Simulation summary

formula; case; functional; remark; result
amorphous SiO2 film surface with an areal OH density of 4.1/nm²; "reaction O-H* + Hf(MeCp)2Me(OMe) → O-Hf(MeCp)2Me* + MeOH (Hf(MeCp)2Me(OMe) = methoxo(methyl)bis(methylcyclopentadienyl)hafnium) at a full inhibitor layer of acetic acid (bound by AcOH + OH* → C2H3O2* + H2O; 3.4 per nm²), less one molecule per cell,, 1.45 nm² cell"; HSE06-D3(BJ)//r2SCAN+rVV10; "not checked against measurements; one patch of a glass that a learned potential made; the slab has a lower form"; "transition-state energy (relative to the separated reactants) -0.23 eV; activation barrier (from the adsorbed state) 0.89 eV; shift of the transition-state energy by the inhibitor (inhibited less uninhibited surface, each at its best site) 0.72 eV; reaction energy (from the separated reactants to the adsorbed products) -0.45 eV; reaction energy (from the separated reactants to the separated products) -0.66 eV"
bare Ru(0001) surface; "reaction HfCp(NMe2)3 → C11H22HfN3* + H* (by C-H scission; HfCp(NMe2)3 = (cyclopentadienyl)tris(dimethylamido)hafnium) at a full inhibitor layer of CF3COOH (bound by CF3COOH → C2O2F3* + ½ H2; 6.3 per nm²), less one molecule per cell,, 1.57 nm² cell"; r2SCAN+rVV10; not checked against measurements; "transition-state energy (relative to the separated reactants) 0.47 eV; shift of the transition-state energy by the inhibitor (inhibited less uninhibited surface, each at its best site) 3.52 eV"
amorphous HfO2 film surface with an areal OH density of 6.7/nm²; "reaction O-[C3H9Si]* + HfCp2Me2 → O-Hf(C5H5)2Me* + [C3H9Si]Me (HfCp2Me2 = bis(cyclopentadienyl)dimethylhafnium) at a full inhibitor layer of (dimethylamino)trimethylsilane (bound by SiMe3(NMe2) + H* → SiC3H9* + C2H7N; 2.5 per nm²), less one molecule per cell,, 1.19 nm² cell"; HSE06-D3(BJ)//r2SCAN+rVV10; "not checked against measurements; a higher saddle may lie on the way; an unconfirmed saddle; one patch of a glass that a learned potential made"; "transition-state energy (relative to the separated reactants) 2.19 eV; activation barrier (from the adsorbed state) 3.47 eV"
amorphous Si3N4, surface groups: 4.3 NH2/nm² + 4.3 NH/nm²; "reaction [C6H4N3]* + Hf(NMe2)4 → NMe2* + [C6H4N3]Hf(NMe2)3 (Hf(NMe2)4 = tetrakis(dimethylamido)hafnium) at a full inhibitor layer of benzotriazole (bound by benzotriazole + NH2* → C6H4N3* + NH3; 3.4 per nm²), less one molecule per cell,, 1.16 nm² cell"; ωB97M-V//r2SCAN+rVV10; "not checked against measurements; from a constrained structure, not a true saddle; its edge-sharing tetrahedra may be unusually reactive; one patch of a glass that a learned potential made; the slab has a lower form; the top may be a constrained point on the way into the layer"; transition-state energy (relative to the separated reactants) 0.45 eV
organosilicate glass (SiCOH) with one methyl group to three Si (modelled as Si30C10O55H30); reaction Si-CH3 + H2O → Si-OH + CH4 of one molecule with one Si-CH3 bond, at one 1.83 Å bond picked for a low transition state, with the attacked Si bonded to 3 O and 1 C, and the leaving C to 3 H and 1 Si at angles of 109°, 111° and 113° to the bond; PBE0-D3(BJ) on r2SCAN+rVV10 geometries; "barely checked against measurements; the glass is a bond-switching model; probably about 0.2 eV too low, to judge by coupled cluster on molecules"; "transition-state energy (relative to the free gas and the empty glass) 1.54 eV; activation barrier (from the molecule's lowest state beside the bond) 1.85 eV"
Cu2O(100) with 5.6 bridging OH/nm² (model of native copper oxide); reaction O-H* + WCl5 → O-WCl4* + HCl, 1.43 nm² cell; r2SCAN+rVV10; this method missed its lab check on barriers; transition-state energy (relative to the separated reactants) -1.64 eV
bare W(110); "reaction [S]* + HfCp2Cl2 → Cl* + [S]Hf(C5H5)2Cl* (HfCp2Cl2 = dichlorobis(cyclopentadienyl)hafnium) at a full inhibitor layer of butanethiol (bound by BuSH → C4H9* + S* + ½ H2; 2.7 per nm²), 1.48 nm² cell"; rev-vdW-DF2//r2SCAN+rVV10; "not checked against measurements; from a constrained structure, not a true saddle"; "transition-state energy (relative to the separated reactants) 0.45 eV; activation barrier (from the adsorbed state) 1.24 eV"
bare C54-TiSi2(001) slab; "reaction [C5H7O2]* + Ru(tmm)(CO)3 → [C5H7O2]Ru(tmm)(CO)2* + CO (Ru(tmm)(CO)3 = tricarbonyl(trimethylenemethane)ruthenium) at a full inhibitor layer of acetylacetone (enol) (bound by Hacac → C5H7O2* + H*; 2.6 per nm²), less one molecule per cell,, 1.57 nm² cell"; optB88-vdW//r2SCAN+rVV10; "not checked against measurements; the slab has a lower form; the top may be a constrained point on the way into the layer"; transition-state energy (relative to the separated reactants) 0.26 eV
amorphous hydrogenated silicon carbonitride (a-SiCN:H) containing 39 at.% hydrogen (Si36N22C28H54 model); reaction Si-C + HBr → Si-Br + H-C of one molecule with one Si-C bond, at one 1.92 Å bond picked for a low transition state, with the attacked Si bonded to 2 N and 2 C, and the leaving C to 1 H and 3 Si at angles of 93°, 102° and 146° to the bond; PBE0-D3(BJ) on r2SCAN+rVV10 geometries; "barely checked against measurements; the glass is a bond-switching model; probably about 0.2 eV too low, to judge by coupled cluster on molecules; the highest of 2 saddles"; "transition-state energy (relative to the free gas and the empty glass) -0.22 eV; activation barrier (from the molecule's lowest state beside the bond) 0.33 eV"
amorphous Al2O3 film surface with an areal OH density of 7.2/nm²; "reaction O-[C3H7Cl2Si]* + MoO2Cl2 → O-MoOCl2(O[C3H7Cl2Si])* at a full inhibitor layer of trichloro(propyl)silane (bound by Si(nPr)Cl3 + H* → SiC3H7Cl2* + HCl; 2.7 per nm²), less one molecule per cell,, 1.11 nm² cell"; optB88-vdW//r2SCAN+rVV10; "not checked against measurements; from a constrained structure, not a true saddle; one patch of a glass that a learned potential made; the slab has a lower form"; "transition-state energy (relative to the separated reactants) -0.14 eV; activation barrier (from the adsorbed state) 0.97 eV"
bare Co(0001) surface; "reaction [C2H3O2]* + MoCl5 → Cl* + [C2H3O2]MoCl4* at a full inhibitor layer of acetic acid (bound by AcOH → C2H3O2* + ½ H2; 6.8 per nm²), less one molecule per cell,, 1.47 nm² cell"; r2SCAN+rVV10; "not checked against measurements; from a constrained structure, not a true saddle; the top may be a constrained point on the way into the layer"; transition-state energy (relative to the separated reactants) -1.67 eV
bare Pt(111) surface; "reaction [C5H14NSi]* + MoO2Cl2 → Cl* + [C5H14NSi]MoO2Cl* at a full inhibitor layer of (dimethylamino)trimethylsilane (bound by SiMe3(NMe2) → SiC5H14N* + ½ H2; 1.8 per nm²), 1.67 nm² cell"; rev-vdW-DF2//r2SCAN+rVV10; "not checked against measurements; the top may be a constrained point on the way into the layer"; transition-state energy (relative to the separated reactants) -0.05 eV
hydrogenated amorphous silicon, with 10% H (modelled as H12Si108); reaction Si-H + HF → Si-F + H2 of one molecule with one Si-H bond, at one 1.5 Å bond picked for a low product, with the attacked Si bonded to 1 H and 3 Si, and the leaving H to 1 Si; PBE0-D3(BJ) on r2SCAN+rVV10 geometries; "barely checked against measurements; a learned potential made the glass; some cells of the glass have a lower form; probably about 0.2 eV too low, to judge by coupled cluster on molecules"; transition-state energy (relative to the free gas and the empty glass) 1.31 eV
amorphous TiO2 film surface with an areal OH density of 4.1/nm²; "reaction C2H3O2* + H2O → AcOH + OH* at a full inhibitor layer of acetic acid (bound by AcOH + OH* → C2H3O2* + H2O; 4.1 per nm²), 1.46 nm² cell"; ωB97M-V//r2SCAN+rVV10; "r2SCAN+rVV10 missed its lab check on layers' densities and losses; one patch of a glass that a learned potential made"; "transition-state energy (relative to the separated reactants) -0.53 eV; reaction energy (from the separated reactants to the adsorbed products) -0.66 eV; reaction energy (from the separated reactants to the separated products) 0.66 eV; desorption energy of the gaseous product 1.32 eV"
bare Mo(110) surface; "reaction Hf(NMe2)4 → Hf(NMe2)3* + NMe2* (Hf(NMe2)4 = tetrakis(dimethylamido)hafnium) at a full inhibitor layer of trimethoxy(propyl)silane (bound by Si(nPr)(OMe)3 → SiC5H13O2* + CH2O* + ½ H2; 2.0 per nm²), 1.54 nm² cell"; rev-vdW-DF2//r2SCAN+rVV10; "not checked against measurements; an unconfirmed saddle; the inhibitors move aside, over an unknown barrier"; "transition-state energy (relative to the separated reactants) 1.05 eV; activation barrier (from the adsorbed state) 1.70 eV; shift of the transition-state energy by the inhibitor (inhibited less uninhibited surface, each at its best site) 3.79 eV"
amorphous WO3 with 4.1 OH per nm² (a model of tungsten's native oxide); "reaction O-H* + MoO2Cl2 → O-MoO2Cl* + HCl at a full inhibitor layer of ethanol (bound by EtOH + OH* → C2H5O* + H2O; 3.4 per nm²), less one molecule per cell,, 1.46 nm² cell"; r2SCAN+rVV10; "not checked against measurements; from a constrained structure, not a true saddle; one patch of a glass that a learned potential made"; "transition-state energy (relative to the separated reactants) -0.15 eV; activation barrier (from the adsorbed state) 0.62 eV; shift of the transition-state energy by the inhibitor (inhibited less uninhibited surface, each at its best site) 0.14 eV"
a-Na2Si2O5; reaction Si-O + H2O → Si-OH + H-O of one molecule with one Si-O bond, lowest found in a search over such bonds; r2SCAN+rVV10; "barely checked against measurements; a learned potential made the glass; probably about 0.2 eV too low, to judge by coupled cluster on molecules; the search is unsure in glasses with a metal; the attacked bond doesn't fully break"; transition-state energy (relative to the free gas and the empty glass) -0.06 eV
bare Cu(111) surface; "reaction Ru(EtCp)2 → Ru(EtCp)* + EtCp* (Ru(EtCp)2 = bis(ethylcyclopentadienyl)ruthenium) at a full inhibitor layer of aniline (bound by aniline → C6H6N* + ½ H2; 5.4 per nm²), 1.48 nm² cell"; rev-vdW-DF2//r2SCAN+rVV10; "not checked against measurements; a surface atom is drawn up, over an unknown barrier; from a constrained structure, not a true saddle"; "transition-state energy (relative to the separated reactants) 3.24 eV; activation barrier (from the adsorbed state) 3.66 eV; shift of the transition-state energy by the inhibitor (inhibited less uninhibited surface, each at its best site) 3.14 eV"
SiOₓ (amorphous, x = 1.75, cell formula Si40O70); reaction Si-O + HF → Si-F + H-O of one molecule with one Si-O bond, mean over 3 typical bonds; rev-vdW-DF2 on r2SCAN+rVV10 geometries; "barely checked against measurements; the glass is a bond-switching model; probably about 0.2 eV too low, to judge by coupled cluster on molecules; at some sites the attacked bond doesn't fully break; at some sites a higher saddle may lie on the way"; "transition-state energy (relative to the free gas and the empty glass) 1.03 eV; activation barrier (from the molecule's lowest state beside the bond) 1.38 eV"
hydroxylated (0001) surface of wurtzite ZnO with 5.6 bridging OH groups per nm²; reaction aniline → NHPh* + H* (by N-H scission), 1.08 nm² cell; r2SCAN+rVV10; "this method missed its lab check on barriers; the polar slab has an unscreened field"; transition-state energy (relative to the separated reactants) -1.31 eV
a-Si2N2O; reaction Si-O + NH3 → Si-NH2 + H-O of one molecule with one Si-O bond, at one 1.61 Å bond picked as typical, with the attacked Si bonded to 1 O and 3 N, and the leaving O to 2 Si at an angle of 163° to the bond; r2SCAN on r2SCAN+rVV10 geometries; "barely checked against measurements; a learned potential made the glass; probably about 0.2 eV too low, to judge by coupled cluster on molecules; the highest of 2 saddles; a higher saddle may lie on the way"; transition-state energy (relative to the free gas and the empty glass) 3.27 eV
a-MoO3 with 4.1 OH/nm² (Mo native oxide model); reaction O-H* + HfCp(OMe)3 → O-Hf(C5H5)(OMe)2* + MeOH (HfCp(OMe)3 = (cyclopentadienyl)trimethoxohafnium), 1.46 nm² cell; r2SCAN+rVV10; "this method missed its lab check on barriers; from a constrained structure, not a true saddle; one patch of a glass that a learned potential made"; transition-state energy (relative to the separated reactants) -1.05 eV
TiN(100) (clean surface); "reaction Ru(EtCp)(dmpd) → Ru(EtCp)* + dmpd* (Ru(EtCp)(dmpd) = (2,4-dimethylpentadienyl)(ethylcyclopentadienyl)ruthenium) at a full inhibitor layer of pyridine (bound by pyridine → C5H4N* + ½ H2; 4.5 per nm²), less one molecule per cell,, 1.78 nm² cell"; r2SCAN+rVV10; "not checked against measurements; a structure isn't fully relaxed; from a constrained structure, not a true saddle"; "transition-state energy (relative to the separated reactants) 6.54 eV; shift of the transition-state energy by the inhibitor (inhibited less uninhibited surface, each at its best site) 6.46 eV"
amorphous SiBCN containing 8 atomic percent hydrogen (modeled as Si28B24N54C8H10); reaction Si-C + H2 → Si-H + H-C of one molecule with one Si-C bond, at one 1.96 Å bond picked as typical, with the attacked Si bonded to 3 N and 1 C, and the leaving C to 1 B and 3 Si at angles of 80°, 108° and 134° to the bond; PBE0-D3(BJ) on r2SCAN+rVV10 geometries; "barely checked against measurements; the glass is a bond-switching model; other bonds change too; this glass's gap and easiest reactions may be those of defects; probably about 0.2 eV too low, to judge by coupled cluster on molecules"; "transition-state energy (relative to the free gas and the empty glass) 2.55 eV; activation barrier (from the molecule's lowest state beside the bond) 0.15 eV"
hydroxylated monoclinic ZrO2(-111), with 4.5 bridging OH per nm²; "reaction O-H* + MoO2Cl2 → O-MoO2Cl* + HCl at a full inhibitor layer of (dimethylamino)trimethylsilane (bound by SiMe3(NMe2) + H* → SiC3H9* + C2H7N; 3.0 per nm²), 1.33 nm² cell"; rev-vdW-DF2//r2SCAN+rVV10; "not checked against measurements; from a constrained structure, not a true saddle; the top may be a constrained point on the way into the layer"; "transition-state energy (relative to the separated reactants) 1.07 eV; shift of the transition-state energy by the inhibitor (inhibited less uninhibited surface, each at its best site) 2.79 eV"